ωB97M(2)//PBE0-D3(BJ) run on gaseous Pd(C5Me5)2 (remark: a ground state's spin is unsure) finished: S–T gap (positive when the singlet is lower) = 27.7 kJ mol⁻¹
PBE0-D3(BJ) run on gaseous TaF3 finished: S–T gap (positive when the singlet is lower) = 36.5 kJ mol⁻¹
ωB97M-V//ωB97X-D3(BJ) run on gaseous RuO2(NH2O)(OH) finished: spin-state energy of the triplet with respect to the singlet = 40.3 kJ mol⁻¹
PBE0-D3(BJ) run on gaseous CoCl(CO)4 (remark: a ground state's spin is unsure) finished: S–T gap (positive when the singlet is lower) = 33.0 kJ mol⁻¹
PW6B95-D3(BJ)//ωB97X-D3(BJ) run on gaseous Ru(N(CH3)2)Cl3 finished: spin-state energy of the triplet with respect to the singlet = 26.8 kJ mol⁻¹
ωB97M-V//PBE0-D3(BJ) run on gaseous HfH2 (remark: spin-contaminated) finished: S–T gap (positive when the singlet is lower) = 29.1 kJ mol⁻¹
ωB97M-V//ωB97X-V run on gaseous MoCp(CO)(NO) finished: spin-state energy of the triplet with respect to the singlet = 16.7 kJ mol⁻¹
PBE0-D3(BJ)//ωB97X-D3(BJ) run on gaseous NiH(OH)Cl2 (remark: spin-contaminated; a species has a lower, rearranged form) finished: spin-state energy of the triplet with respect to the singlet = -0.7 kJ mol⁻¹
r2SCAN-D4//PBE0-D3(BJ) run on gaseous Ru(PF3)4 finished: S–T gap (positive when the singlet is lower) = 32.3 kJ mol⁻¹
ωB97M-V//PBE0-D3(BJ) run on gaseous LaF (remark: spin-contaminated) finished: S–T gap (positive when the singlet is lower) = 20.4 kJ mol⁻¹
ωB97M-V//ωB97X-D3(BJ) run on gaseous Rh(acac)(CO), acac: acetylacetonate finished: spin-state energy of the triplet with respect to the singlet = 34.5 kJ mol⁻¹
PW6B95-D3(BJ)//ωB97X-D3(BJ) run on gaseous RuO(NH2NH)F3 finished: spin-state energy of the triplet with respect to the singlet = 22.5 kJ mol⁻¹
PBE0-D3(BJ)//ωB97X-D3(BJ) run on gaseous MoCpI(CO)2 finished: spin-state energy of the triplet with respect to the singlet = 4.8 kJ mol⁻¹
PBE0-D3(BJ) run on gaseous [V(NEtMe)4]2 (remark: a ground state's spin is unsure) finished: S–T gap (positive when the singlet is lower) = 0.3 kJ mol⁻¹
ωB97M-V//ωB97X-V run on gaseous NiH(NH2)Cl2 (remark: spin-contaminated; a species has a lower, rearranged form) finished: spin-state energy of the triplet with respect to the singlet = 11.8 kJ mol⁻¹
PW6B95-D3(BJ)//ωB97X-D3(BJ) run on gaseous RuO2(OSi(OH)3)2 finished: spin-state energy of the triplet with respect to the singlet = 19.5 kJ mol⁻¹
r2SCAN-D4//PBE0-D3(BJ) run on gaseous Mo(OtBu)4 (remark: a ground state's spin is unsure) finished: S–T gap (positive when the singlet is lower) = -3.0 kJ mol⁻¹
ωB97M-V//PBE0-D3(BJ) run on gaseous Ni(dmap)2, dmap: 1-dimethylamino-2-propoxo (remark: a ground state's spin is unsure) finished: S–T gap (positive when the singlet is lower) = 16.0 kJ mol⁻¹
r2SCAN-D4//ωB97X-D3(BJ) run on gaseous Ni(SiHCl2)Cp (remark: a ground state's spin is unsure) finished: spin-state energy of the triplet with respect to the singlet = 27.9 kJ mol⁻¹
PBE0-D3(BJ) run on gaseous Ni(triaz)2, triaz: 1,3-diisopropyltriazenido (remark: a ground state's spin is unsure) finished: S–T gap (positive when the singlet is lower) = 9.1 kJ mol⁻¹
r2SCAN-D4//ωB97X-D3(BJ) run on gaseous CoH(NH2)(CO)2(NO) (remark: spin-contaminated; a species has a lower, rearranged form) finished: spin-state energy of the triplet with respect to the singlet = 62.9 kJ mol⁻¹
ωB97M-V//PBE0-D3(BJ) run on gaseous Cr(PF3)5 finished: S–T gap (positive when the singlet is lower) = 37.8 kJ mol⁻¹
PBE0-D3(BJ) run on gaseous PdBr2 (remark: a ground state's spin is unsure) finished: S–T gap (positive when the singlet is lower) = 2.6 kJ mol⁻¹
ωB97M-V//ωB97X-D3(BJ) run on gaseous Rh(NH2NH)Cl2 finished: spin-state energy of the triplet with respect to the singlet = 26.7 kJ mol⁻¹